Compound & Space group & Theory & Result \\
\hline
SrSn$_{2}$Sb$_{2}$ & #166 & MACE-MPA-0 (machine-learned potential) & G$_{H}$ 17.50 GPa; Hill Young's modulus E$_{H}$ 45.36 GPa; elastic stiffness coefficient c$_{11}$ 60.17 GPa; elastic stiffness coefficient c$_{12}$ 21.07 GPa; elastic stiffness coefficient c$_{13}$ 29.29 GPa; elastic stiffness coefficient c$_{33}$ 53.39 GPa \\
Mo$_{3}$Co$_{4}$Ni$_{5}$ & #123 & MACE-MPA-0 (machine-learned potential) & G$_{H}$ 90.04 GPa; Hill Young's modulus E$_{H}$ 235.4 GPa; elastic stiffness coefficient c$_{11}$ 291.3 GPa; elastic stiffness coefficient c$_{12}$ 164.2 GPa; elastic stiffness coefficient c$_{13}$ 155.2 GPa; elastic stiffness coefficient c$_{33}$ 297.3 GPa \\
Mg4La4Zn3CdIn4 & P-43m & PET-OMat-S (machine-learned potential) & G$_{H}$ 21.85 GPa; Hill Young's modulus E$_{H}$ 57.16 GPa; elastic stiffness coefficient c$_{11}$ 73.96 GPa; elastic stiffness coefficient c$_{12}$ 37.57 GPa; elastic stiffness coefficient c$_{44}$ 24.69 GPa; Poisson's ratio ν$_{H}$ in the Hill approximation 0.308 \\
In$_{3}$Al$_{2}$P$_{4}$As & #44 & DFT (PBEsol) & G$_{H}$ 35.66 GPa; Hill Young's modulus E$_{H}$ 91.78 GPa; Poisson's ratio ν$_{H}$ in the Hill approximation 0.287; Vickers hardness (empirical model) 5.385 GPa; longitudinal acoustic velocity (polycrystalline average) 5.348 km/s \\
V3Pt5 & Cmmm & SevenNet-0 (machine-learned potential) & G$_{H}$ 59.54 GPa; Hill Young's modulus E$_{H}$ 165.3 GPa; frequency of the highest optical mode at Γ in the computed cell 210.6 cm-1; Poisson's ratio ν$_{H}$ in the Hill approximation 0.388; longitudinal acoustic velocity (polycrystalline average) 4.510 km/s; transverse wave speed c$_{T}$ in a polycrystalline solid 1.930 km/s \\
MoCoGe & Pnma & MACE-MPA-0 (machine-learned potential) & G$_{H}$ 69.65 GPa; Hill Young's modulus E$_{H}$ 188.5 GPa; Poisson's ratio ν$_{H}$ in the Hill approximation 0.353; longitudinal acoustic velocity (polycrystalline average) 5.704 km/s; transverse wave speed c$_{T}$ in a polycrystalline solid 2.716 km/s; elastic Debye temperature θ$_{D}$ 383.5 K \\
CoCu$_{2}$Al$_{3}$ & #164 & MACE-MPA-0 (machine-learned potential) & G$_{H}$ 53.08 GPa; Hill Young's modulus E$_{H}$ 142.7 GPa; elastic stiffness coefficient c$_{11}$ 248.6 GPa; elastic stiffness coefficient c$_{12}$ 116.9 GPa; elastic stiffness coefficient c$_{13}$ 90.74 GPa; elastic stiffness coefficient c$_{33}$ 277.9 GPa \\
LiRhS2 & R-3m & PET-OMat-S (machine-learned potential) & G$_{H}$ 27.12 GPa; Hill Young's modulus E$_{H}$ 72.11 GPa; elastic stiffness coefficient c$_{11}$ 155.4 GPa; elastic stiffness coefficient c$_{12}$ 65.77 GPa; elastic stiffness coefficient c$_{13}$ 38.60 GPa; elastic stiffness coefficient c$_{33}$ 81.92 GPa \\
Fe$_{5}$Co$_{4}$Ni & #123 & MACE-MPA-0 (machine-learned potential) & G$_{H}$ 92.59 GPa; Hill Young's modulus E$_{H}$ 240.4 GPa; elastic stiffness coefficient c$_{11}$ 269.9 GPa; elastic stiffness coefficient c$_{12}$ 166.1 GPa; elastic stiffness coefficient c$_{13}$ 163.7 GPa; elastic stiffness coefficient c$_{33}$ 259.1 GPa \\
InAg$_{2}$Sb & #11 & PET-OMat-S (machine-learned potential) & G$_{H}$ 14.87 GPa; Hill Young's modulus E$_{H}$ 41.17 GPa; Poisson's ratio ν$_{H}$ in the Hill approximation 0.385; longitudinal acoustic velocity (polycrystalline average) 3.087 km/s; transverse wave speed c$_{T}$ in a polycrystalline solid 1.337 km/s; elastic Debye temperature θ$_{D}$ 159.1 K \\
MoFe$_{5}$ & #189 & MACE-MPA-0 (machine-learned potential) & G$_{H}$ 17.03 GPa; Hill Young's modulus E$_{H}$ 48.20 GPa; elastic stiffness coefficient c$_{11}$ 149.0 GPa; elastic stiffness coefficient c$_{12}$ 143.4 GPa; elastic stiffness coefficient c$_{13}$ 30.06 GPa; elastic stiffness coefficient c$_{33}$ 168.2 GPa \\
InZrSc$_{5}$Sn & #38 & MACE-MPA-0 (machine-learned potential) & G$_{H}$ 41.77 GPa; Hill Young's modulus E$_{H}$ 103.3 GPa; Poisson's ratio ν$_{H}$ in the Hill approximation 0.237; longitudinal acoustic velocity (polycrystalline average) 4.922 km/s; transverse wave speed c$_{T}$ in a polycrystalline solid 2.891 km/s; elastic Debye temperature θ$_{D}$ 336.4 K \\
Lu2GaSi2 & Immm & PET-OMat-S (machine-learned potential) & G$_{H}$ 55.78 GPa; Hill Young's modulus E$_{H}$ 138.7 GPa; Poisson's ratio ν$_{H}$ in the Hill approximation 0.243; longitudinal acoustic velocity (polycrystalline average) 4.480 km/s; transverse wave speed c$_{T}$ in a polycrystalline solid 2.611 km/s; elastic Debye temperature θ$_{D}$ 321.4 K \\
Eu$_{2}$GeN$_{2}$O$_{2}$ & #164 & SevenNet-0 (machine-learned potential) & G$_{H}$ 13.03 GPa; Hill Young's modulus E$_{H}$ 37.19 GPa; elastic stiffness coefficient c$_{11}$ 123.8 GPa; elastic stiffness coefficient c$_{12}$ 60.61 GPa; elastic stiffness coefficient c$_{13}$ 56.32 GPa; elastic stiffness coefficient c$_{33}$ 175.1 GPa \\
W$_{4}$Fe & #87 & MACE-MPA-0 (machine-learned potential) & G$_{H}$ 104.7 GPa; Hill Young's modulus E$_{H}$ 279.6 GPa; elastic stiffness coefficient c$_{11}$ 412.0 GPa; elastic stiffness coefficient c$_{12}$ 209.3 GPa; elastic stiffness coefficient c$_{13}$ 216.6 GPa; elastic stiffness coefficient c$_{33}$ 448.8 GPa \\
K$_{2}$HfCu$_{2}$S$_{4}$ & #12 & PET-OMat-S (machine-learned potential) & G$_{H}$ 25.21 GPa; Hill Young's modulus E$_{H}$ 63.59 GPa; Poisson's ratio ν$_{H}$ in the Hill approximation 0.261; longitudinal acoustic velocity (polycrystalline average) 4.149 km/s; transverse wave speed c$_{T}$ in a polycrystalline solid 2.358 km/s; elastic Debye temperature θ$_{D}$ 283.6 K \\